Crystal	Space group	System	Method	Remark	Substitution energy [eV]
In4Ga3P6As	R3m	Ge substituting for P (site 1 of 6), 1 in 18	HSE06	doubtful: it includes the strain energy of another functional's geometry	1.55
Mg2Hg3Zn2Te7	P1	Ga incorporated on the Zn sublattice (GaZn) (site 1 of 2), 1 in 4	HSE06	doubtful: it includes the strain energy of another functional's geometry	1.18
dimagnesium silicate	Cmc2_1	Nb incorporated on the Mg sublattice (NbMg) (4-fold site), 1 in 12	HSE06	-	5.11
phi-AgIn2	-	Ti incorporated on the In sublattice (TiIn), 1 in 16	rev-vdW-DF2	doubtful: it includes the strain energy of another functional's geometry	0.84
V3MnIr4	Cmmm	Cu substituting for Ir (site 2 of 2), 1 in 16	r²SCAN	doubtful	1.21
Hf2SnSSe5	Cm	Sb incorporated on the Se sublattice (SbSe) (site 3 of 3), 1 in 30	rVV10	doubtful	1.00
SrCo2C2	I4/mmm	Ni incorporated on the Co sublattice (NiCo), 1 in 10	r²SCAN	-	0.37
Hf4SSe6Te	P3m1	I substituting for Se (site 6 of 6), 1 in 24	SevenNet-l3i5 (machine-learned potential)	doubtful: it includes the strain energy of another functional's geometry	0.35
Mg5AgZn2	Fmmm	Cu substituting for Zn, 1 in 8	rVV10	doubtful: it includes the strain energy of another functional's geometry	-0.06
tungsten monoboride	C2/c	Br incorporated on the B sublattice (BrB), 1 in 14	N12	doubtful: it includes the strain energy of another functional's geometry	8.44
1T-stannic selenide	-	Li incorporated on the Sn sublattice (LiSn), 1 in 9	HSE06	doubtful: it includes the strain energy of another functional's geometry	2.79
Mo4Co4GeSi3	C2	As substituting for Si (site 1 of 2), 1 in 9	GGA-PBEsol	-	2.08